Computed values

BEEF-vdW run on SrGaAlSe4 (P4/nbm), (101) surface, 9.6 Å film finished: E_vac − E_CBM = 3.97 eV
DFT-PBEsol run on BaAs3 (P21/c, #14), (001)-oriented surface, 8.5 Å thick layer finished: E_vac − E_CBM = 3.31 eV
DFT (LDA) run on NaIn2I3 (Immm, #71), (001)-oriented surface, 21.5 Å thick layer finished: E_vac − E_CBM = 3.53 eV
DFT-r2SCAN run on SnGeSeTe (R3m, #160), (010)-oriented surface, 4.2 Å thick layer finished: E_vac − E_CBM = 3.84 eV
DFT-HSE06 run on SiGe (Fmmm, #69), (110)-oriented surface, H-terminated 12.7 Å slab finished: E_vac − E_CBM = 3.55 eV
rev-vdW-DF2 run on GaAl2N3 (Cc, #9), (010)-oriented surface, 4.7 Å thick layer finished: E_vac − E_CBM = 3.90 eV
DFT-HSE06 run on Ba3Se2Po (P-3m1, #164), (11-20)-oriented surface, 9.5 Å thick layer finished: E_vac − E_CBM = 1.91 eV
TM run on TlSe-type InGaTe2, (100)-oriented surface, 16.5 Å thick layer finished: E_vac − E_CBM = 4.77 eV
DFT-HSE06 run on HfAs (Cmcm), (001) surface, 4.4 Å film (remark: doubtful) finished: E_vac − E_CBM = 3.92 eV
DFT-PBEsol run on Mg5STe4 (I-4m2, #119), (100)-oriented surface, 4.5 Å thick layer (remark: doubtful: the cells may differ in a second way, such as a distortion that only some of them made, so their differences needn't come from the stated change) finished: E_vac − E_CBM = 3.35 eV
DFT-HSE06 run on PbTe (P63/mmc, #194), (11-20)-oriented surface, 13.5 Å thick layer finished: E_vac − E_CBM = 3.75 eV [experiment: PbTe (cubic, Fm-3m): electron affinity 4.6 eV (298 K)]
DFT-HSE06 run on CeS2 (P4/nmm, #129), (100)-oriented surface, 12.0 Å thick layer (remark: doubtful: this k-mesh is coarse for a metal) finished: E_vac − E_CBM = 6.06 eV
DFT-HSE06 run on Ba2Se3 (P-1), (001) surface, 13.0 Å film finished: E_vac − E_CBM = 2.16 eV
sX-LDA run on AgTlI2 (I4/mcm, #140), (101)-oriented surface, 11.1 Å thick layer finished: E_vac − E_CBM = 3.70 eV
HISS run on V2AgO6 (P-1, #2), (110)-oriented surface, 9.9 Å thick layer finished: E_vac − E_CBM = 5.89 eV
HSEsol run on SrHgO2, (11-20) slab, thickness ≈ 12 Å, Cd substituted for the outermost Hg finished: E_vac − E_CBM = 1.88 eV